DFT results

compound & space group & theory & m*$_{DOS}$ (electrons) [m_e] & effective density of states in the conduction band at room temperature [per cm³] & energy difference from the first conduction band to the next with the same spin [eV] & hole effective mass [m_e] & effective hole mass for density of states calculations [m_e] & N$_{V}$ (300 K) [per cm³] \\
\hline
K$_{2}$O$_{5}$V$_{2}$ & No. 12 & r2SCAN+U & 8.0 & 5.6e+20 & 0.05 & 8.6 & 11 & 8.8e+20 \\